Calculations on a neutral vacant Zn site (Va_Zn) in smithsonite (zinc carbonate) (R-3c, rhombohedral) (40-atom supercell) with DFT-r2SCAN yield a mean outward displacement of first-shell atoms from the defect site of 0.133 Å and a maximum atomic displacement in the host lattice of 0.174 Å.

Calculations on a (100) slab of matlockite-type BaFI (slab thickness = 9.2 Å) with RPBE yield an electron affinity (EA) of 1.48 eV.

With DFT (LDA), we obtain for rhombohedral MnBi2Se2Te2 (R-3m, rhombohedral) a highest spin moment of any atom of 4.174 Bohr magnetons, a direction-averaged hole mass m_h (harmonic mean) of 0.213 m0, a G_VRH of 26.53 GPa, a VRH-averaged elastic modulus E of 67.16 GPa, a C11 of 90.33 GPa and a C12 of 32.36 GPa.

Calculations on a sheet of ordered Al0.5Ga0.5Cl3 with PBE0@PBE yield a calculated largest eigenvalue gap in the neighborhood of the Fermi level of 6.255 eV and a calculated electronic gap between occupied and empty levels of 6.255 eV.